- InN (P63mc, hexagonal), pure edge threading dislocation with b = 1/3⟨11-20⟩, Burgers vector 1/3⟨11-20⟩, line along [0001], glide plane (1-100), core structure: 5/7 ring, dipole array with cores 19 Å apart: LAK on r2SCAN geometries (remark: not checked against measurements; the cell has little or no gap, so it may not be converged) E/L (core + elastic) 1.688 eV/Å